{"formula": "Ga8S3Se5", "case": "point defect Va_Ga^{0} (site 1 of 8) in a sheet, relative to the pure elements, supercell of 32 atoms", "xc": "r2SCAN+D3(BJ)", "remark": "doubtful: it includes the strain energy of another functional's geometry", "E_f [eV]": 2.95}
{"formula": "AlGa3In2N6", "sg": "No. 156", "case": "point defect Al_In^{0} (site 2 of 2), relative to the pure elements, supercell of 36 atoms", "xc": "PBE+D3", "remark": "doubtful: it includes the strain energy of another functional's geometry", "E_f [eV]": -3.99}
{"formula": "Ca3OSi", "sg": "No. 74", "case": "point defect Va_Si^{0}, relative to the pure elements, supercell of 30 atoms", "xc": "DFT-PBEsol", "E_f [eV]": 3.31}
{"formula": "As2GaIn2P", "sg": "No. 156", "case": "point defect Va_P^{0}, relative to the pure elements, supercell of 24 atoms", "xc": "DFT-PBE", "remark": "doubtful", "E_f [eV]": 2.32}
{"formula": "Al3GaN4", "sg": "No. 111", "case": "point defect Li_i^{0}, in-plane strain: -3% biaxial, plane: (001), cell size: 32 atoms, μ_i = μ_i(pure element)", "xc": "PBE+D3", "E_f [eV]": 2.48}
{"formula": "Si4TaW", "sg": "No. 65", "case": "point defect Si_W^{0}, relative to the pure elements, supercell of 36 atoms", "xc": "DFT-PBEsol", "E_f [eV]": 3.73}
{"formula": "As2Ni2Sr", "sg": "No. 139", "case": "point defect Va_As^{0}, biaxial ε_∥ = +3%, (001) plane in the ordered lattice's basis, cell size 25 atoms, μ_i at pure-element values", "xc": "DFT-PBE", "E_f [eV]": 1.60}
{"formula": "AsMgNa", "sg": "No. 129", "case": "point defect As_i^{0}, relative to the pure elements, supercell of 48 atoms", "xc": "MACE-MPA-0 (machine-learned potential)", "E_f [eV]": 1.52}
{"formula": "Ga3InSe2Te2", "sg": "No. 156", "case": "point defect Va_Se^{0} (site 2 of 2), relative to the pure elements, supercell of 32 atoms", "xc": "PBE+D3(BJ)", "remark": "doubtful: the cell, or its vacuum, may be too small for this result", "E_f [eV]": 2.63}
{"formula": "InGaAl2O6", "sg": "R3", "case": "neutral In-on-Ga antisite, 40-atom cell, from the pure elements", "xc": "RPBE", "remark": "doubtful: it includes the strain energy of another functional's geometry", "E_f [eV]": 1.41}
{"formula": "Bi4S3Te3", "sg": "No. 1", "case": "point defect Va_S^{0} (site 2 of 3), relative to the pure elements, supercell of 30 atoms", "xc": "DFT (LDA)", "remark": "doubtful: it includes the strain energy of another functional's geometry", "E_f [eV]": 2.01}
{"formula": "GeSi13", "sg": "No. 8", "case": "point defect Ge_Si^{0} (site 3 of 13), Si-rich environment, 42 atoms per supercell", "xc": "DFT-PBEsol", "E_f [eV]": 0.00}
{"formula": "willemite-II N4Si3", "case": "point defect Va_Si^{0}, N-rich environment, 28 atoms per supercell", "xc": "DFT (r2SCAN)", "remark": "doubtful: it includes the strain energy of another functional's geometry", "E_f [eV]": 7.79}
{"formula": "AlGaIn2O6", "sg": "No. 187", "case": "point defect Ga_In^{0}, relative to the pure elements, supercell of 30 atoms", "xc": "PET-OMAD-S (machine-learned potential)", "E_f [eV]": -0.43}
{"formula": "Cu2ZnSnS4", "sg": "I-4", "case": "neutral Sn vacancy, 32-atom cell, from the pure elements", "xc": "DFT (r2SCAN)", "E_f [eV]": 3.41}
{"formula": "CCrMoN", "sg": "No. 187", "case": "point defect Va_Mo^{0}, relative to the pure elements, supercell of 32 atoms", "xc": "DFT-PBEsol", "E_f [eV]": 3.15}